Simulation summary

compound	symmetry	functional	ΔE$_{f}$ [eV atom⁻¹]	experimental value
NiO(OH)	C2/c	r2SCAN meta-GGA	-1.06	NiO(OH) (phase not stated): formation enthalpy = -391.2 kJ/mol (298 K)